Simulation summary

crystal & space group & system & method & remark & result & experimental value \\
\hline
chalcopyrite CdSiAs2 & - & sulfur on the arsenic site, 1 in 16 & r2SCAN+D3(BJ) & doubtful: a missing or small moment may come from starting with too little spin, or none & calculated largest gap near E_F 0.921 eV; calculated highest occupied to lowest unoccupied eigenvalue gap 0.000 eV & undoped CdSiAs2 (I-42d): band gap 1.6 eV \\
delta′-SrSiO3 & - & selenium on the oxygen site (site 3 of 6), 1 in 24 & DFT (PBEsol) & - & calculated largest gap near E_F 3.941 eV; calculated highest occupied to lowest unoccupied eigenvalue gap 3.941 eV & - \\
Ge8SSe2Te5 & Pm, No. 6 & - & HSE12s & - & calculated largest gap near E_F 0.511 eV; calculated highest occupied to lowest unoccupied eigenvalue gap 0.511 eV & - \\
TaMoSe4 & - & antimony on the selenium site (next to 3 Ta) in a sheet, 1 in 24 & DFT-LDA & - & calculated largest gap near E_F 0.821 eV; calculated highest occupied to lowest unoccupied eigenvalue gap 0.000 eV & - \\
SnPt2S2Se4 & Cm & neutral Se vacancy (site 2 of 4), 36-atom cell & r2SCAN+D3(BJ) & - & calculated largest gap near E_F 0.358 eV; calculated highest occupied to lowest unoccupied eigenvalue gap 0.358 eV & - \\
Zn2Si2As3Sb & C2, No. 5 & germanium on the antimony site, 1 in 4 & TASK & - & calculated largest gap near E_F 1.454 eV; calculated highest occupied to lowest unoccupied eigenvalue gap 0.000 eV & - \\
In5GaP2As4 & P3m1, No. 156 & neutral arsenic-on-phosphorus antisite defect (next to 3 Ga and 1 In), 48-atom cell & LC-ωPBE & - & calculated largest gap near E_F 4.769 eV; calculated highest occupied to lowest unoccupied eigenvalue gap 4.769 eV & - \\
MgCdZn5O7 & R3m, No. 160 & neutral cadmium-on-zinc antisite defect (site 1 of 5), 42-atom cell & HSE06 hybrid DFT & - & calculated largest gap near E_F 1.955 eV; calculated highest occupied to lowest unoccupied eigenvalue gap 1.955 eV & - \\
TlMnAlF6 & P312, No. 149 & neutral interstitial oxygen atom, 27-atom cell & HSE06 hybrid DFT & doubtful & calculated largest gap near E_F 1.804 eV; calculated highest occupied to lowest unoccupied eigenvalue gap 1.804 eV; total magnetic moment per cell 13 μ_B; maximum local spin moment 4.650 μ_B & - \\
MgHg3ZnTe5 & Cm, No. 8 & - & r2SCAN+rVV10 & - & calculated largest gap near E_F 0.216 eV; calculated highest occupied to lowest unoccupied eigenvalue gap 0.216 eV & - \\
antiperovskite Na3TeH & - & - & HSEsol & - & calculated largest gap near E_F 3.438 eV; calculated highest occupied to lowest unoccupied eigenvalue gap 3.438 eV & - \\
monoclinic Ba2TiO4 & - & - & GW (G0W0@r2SCAN) & - & calculated largest gap near E_F 5.945 eV; calculated highest occupied to lowest unoccupied eigenvalue gap 5.945 eV & - \\
Si5Ge7N16 & P1 & neutral N vacancy (site 14 of 16), 28-atom cell & r2SCAN meta-GGA & doubtful & calculated largest gap near E_F 0.974 eV & - \\
trirutile MgBi2O6 & - & tungsten on the bismuth site, 1 in 8 & SOGGA11 & - & calculated largest gap near E_F 0.313 eV; calculated highest occupied to lowest unoccupied eigenvalue gap 0.000 eV & undoped MgBi2O6 (P42/mnm): optical gap 1.8 eV (diffuse reflectance) \\
GaAlBN3 & P21, No. 4 & neutral vacant aluminum site, 36-atom cell & CAM-B3LYP & doubtful & calculated largest gap near E_F 3.011 eV & - \\
KSn2Se4 & P1, No. 1 & tellurium on the selenium site (site 2 of 5), 1 in 16 & HISS+SOC & - & calculated largest gap near E_F 2.184 eV; calculated highest occupied to lowest unoccupied eigenvalue gap 2.184 eV & - \\
In3Ga5Se4S4 & P1 & As substituting for S (site 2 of 4), 1 in 8 & r2SCAN+D3(BJ) & doubtful: the moment doesn't fit the electron count, so bands are partly filled on this k-mesh & calculated largest gap near E_F 0.838 eV; calculated highest occupied to lowest unoccupied eigenvalue gap 0.000 eV & - \\
Ga2AlAsSe3 & Cm, No. 8 & - & HISS & - & calculated largest gap near E_F 1.707 eV; calculated highest occupied to lowest unoccupied eigenvalue gap 1.707 eV & - \\
MgZn5S2Se4 & Cm, No. 8 & neutral magnesium-on-zinc antisite defect (site 5 of 5), 24-atom cell & HSE06 hybrid DFT & - & calculated largest gap near E_F 2.807 eV; calculated highest occupied to lowest unoccupied eigenvalue gap 2.807 eV & - \\
Cs2LiRhCl6 & P-3m1 & - & HSE06 hybrid DFT & - & calculated largest gap near E_F 3.573 eV; calculated highest occupied to lowest unoccupied eigenvalue gap 3.573 eV & - \\
Ba5Ta4O15 & P-3m1 & Gd substituting for Ba (site 1 of 3), 1 in 5 & r2SCAN meta-GGA & - & calculated largest gap near E_F 3.563 eV; calculated highest occupied to lowest unoccupied eigenvalue gap 0.000 eV & undoped Ba5Ta4O15 (layered perovskite type, P-3m1): band gap 3.9 eV (powder) \\
Ga4Al3P3As4 & R3m & Ge substituting for Ga (site 1 of 4), 8.33% Ge & r2SCAN+rVV10 & - & calculated largest gap near E_F 1.135 eV; calculated highest occupied to lowest unoccupied eigenvalue gap 0.000 eV & - \\
HfSn3S4Se4 & P3m1, No. 156 & - & DD-PBE0 & - & calculated largest gap near E_F 1.256 eV; calculated highest occupied to lowest unoccupied eigenvalue gap 1.256 eV & - \\
KCrS2O8 & P-3, No. 147 & - & HISS & - & calculated largest gap near E_F 6.321 eV; calculated highest occupied to lowest unoccupied eigenvalue gap 6.321 eV; maximum local spin moment 2.614 μ_B & - \\
BiCrF6 & R-3, No. 148 & - & HSE06 hybrid DFT & - & calculated largest gap near E_F 4.946 eV; calculated highest occupied to lowest unoccupied eigenvalue gap 4.946 eV; maximum local spin moment 2.859 μ_B & - \\
InGa3Al2Sb6 & C2, No. 5 & neutral vacant gallium site (site 2 of 3), 36-atom cell & r2SCAN meta-GGA & - & calculated largest gap near E_F 0.576 eV; calculated highest occupied to lowest unoccupied eigenvalue gap 0.000 eV & - \\
FrCuO & Cmcm, No. 63 & - & r2SCAN0 & - & calculated largest gap near E_F 2.889 eV; calculated highest occupied to lowest unoccupied eigenvalue gap 2.889 eV & - \\
TlMo2O2Cl7 & P-1, No. 2 & - & DD-RSH-CAM & doubtful & calculated largest gap near E_F 4.049 eV & - \\
Rb2AgBiCl6 & I4/m, No. 87 & sulfur on the chlorine site (4-fold site), 1 in 18 & r2SCAN meta-GGA & - & calculated largest gap near E_F 2.143 eV; calculated highest occupied to lowest unoccupied eigenvalue gap 0.000 eV & - \\
YScO3 & Pnma & Hf substituting for Sc, 1 in 8 & DFT (PBEsol) & - & calculated largest gap near E_F 4.516 eV; calculated highest occupied to lowest unoccupied eigenvalue gap 0.000 eV & YScO3 (amorphous): band gap 6.0 eV (film) \\
In3GaAl2Sb6 & P2, No. 3 & - & TASK & - & calculated largest gap near E_F 1.074 eV; calculated highest occupied to lowest unoccupied eigenvalue gap 1.074 eV & - \\
CsKSeF6 & P312, No. 149 & neutral interstitial hydrogen atom, 27-atom cell & HSE06 hybrid DFT & - & calculated largest gap near E_F 5.055 eV; calculated highest occupied to lowest unoccupied eigenvalue gap 5.055 eV; total magnetic moment per cell 1 μ_B; maximum local spin moment 0.384 μ_B & - \\